DFT results

compound  space group  method  volume [Å³ per atom]
Mg3W2O8(O2)  C2/c  r2SCAN+U  11.3